formula & space group & system & functional & remark & formation energy [eV] \\
\hline
perovskite KVF3 & Pm-3m & neutral F vacancy, 40-atom cell, from the pure elements & TM & not the ground state; doubtful: it includes the strain energy of another functional's geometry & 6.12 \\
Cd$_{3}$Hg$_{3}$Se$_{2}$Te$_{4}$ & P1 & neutral hydrogen interstitial (H$_{i}$), 24-atom supercell, referenced to the pure elements & PBEsol & - & 0.92 \\
Ir$_{2}$ZnGa & Fm$\bar{3}$m & neutral vacancy on the iridium sublattice (V$_{Ir}$), 32-atom supercell, referenced to the pure elements & r2SCAN & doubtful & 0.97 \\
InAl$_{4}$P$_{4}$As & R3m & neutral vacancy on the arsenic sublattice (V$_{As}$), 40-atom supercell, referenced to the pure elements & HSE06 & doubtful: it includes the strain energy of another functional's geometry & 4.41 \\
HfZrSn$_{2}$S$_{8}$ & C2/m & neutral vacancy on the sulfur sublattice (V$_{S}$) (next to 2 Sn and 1 Zr), 24-atom supercell, referenced to the pure elements & r2SCAN & - & 1.75 \\
Mg$_{6}$Ag$_{5}$Sn & C2/m & neutral vacancy on the silver sublattice (V$_{Ag}$) (site 3 of 3), 24-atom supercell, referenced to the pure elements & PBEsol & - & 0.66 \\
InCdTiCl6 & P312 & neutral In interstitial, 27-atom cell, from the pure elements & r2SCAN & - & 0.67 \\
La2ScPt4Ga3 & P-4m2 & neutral C interstitial, 30-atom cell, from the pure elements & PET-OMAD-S (machine-learned potential) & - & 1.33 \\
PdCo7Si2Ge2 & Pm & neutral Co vacancy (site 7 of 7), 24-atom cell, from the pure elements & r2SCAN & - & 1.26 \\
TiCo$_{3}$Al$_{2}$ & Cmmm & neutral vacancy on the titanium sublattice (V$_{Ti}$), 36-atom supercell, referenced to the pure elements & r2SCAN & doubtful: it includes the strain energy of another functional's geometry & 3.94 \\
AuTlSb & Pna2$_{1}$ & neutral antisite thallium on the antimony sublattice (Tl$_{Sb}$) (site 2 of 2), 24-atom supercell, referenced to the pure elements & SevenNet-l3i5 (machine-learned potential) & - & 0.39 \\
Li2SnS3 & C2/c & neutral Sn-on-S antisite (site 2 of 3), 24-atom cell, from the pure elements & MACE-MPA-0 (machine-learned potential) & - & 1.73 \\